Calculated properties

## monoclinic ScAu₅(010) (space group C2/m, monoclinic), 8.1 Å film
HSE06 results
density of states within about 0.2 eV of the Fermi energy: 0.353 states/eV per atom

## SrFeRhAs2 (space group I-4m2), neutral Sr vacancy, 25-atom cell, from the pure elements
PBEsol results
energy of formation: 2.69 eV

## trigonal In₃B₃P₅As (space group P3m1, trigonal), Cd_In (site 2 of 3), 1 in 9
LDA results
remark: doubtful: it includes the strain energy of another functional's geometry
substitution energy E_sub: -0.06 eV

## monoclinic MgGeNb₂O₈ (space group Cm, monoclinic), Sn_Nb (site 2 of 2), 1 in 8
r2SCAN results
total spin magnetic moment of the cell: 1 μB

## PbO2 (space group Pnma), Ru substituting for Pb, 1 in 8
PBEsol results
substitution energy E_sub: -0.57 eV

## orthorhombic Sc₈BiSbTe₆ (space group Immm, orthorhombic)
GAM results
density of states within about 0.4 eV of the Fermi energy: 0.688 states/eV per atom

## tetragonal ScAgAs₂ (space group P4/nmm, tetragonal)
r2SCAN+SOC results
theoretical bandgap: 0.00 eV

## trigonal V₃CoNi₂Si₃ (space group P3m1, trigonal), Ga_Si (site 2 of 3), 1 in 12
PBEsol results
density of states within about 0.4 eV of the Fermi energy: 0.792 states/eV per atom
spin polarization near the Fermi level: -3.25 %
total spin magnetic moment of the cell: 1.311 μB
largest single-site spin moment (m_max): 0.550 μB

## zinc-blende HgSe (space group F4̄3m, cubic), W_Hg, 1 in 16
LDA results
remark: doubtful: the moment doesn't fit the electron count, so bands are partly filled on this k-mesh
total spin magnetic moment of the cell: 0.882 μB
largest single-site spin moment (m_max): 0.474 μB

## cubic ScIrBi (space group F4̄3m, cubic)
TPSS results
density of states within about 0.4 eV of the Fermi energy: 0.800 states/eV per atom

## orthorhombic Cs₂IrOCl₅ (space group Cmcm, orthorhombic)
r2SCAN results
largest single-site spin moment (m_max): 0.840 μB

## Ta8Sn (space group I4/mmm), (110) surface, 13.9 Å film
MACE-MPA-0 (machine-learned potential) results
surface energy per unit area: 2.66 J/m²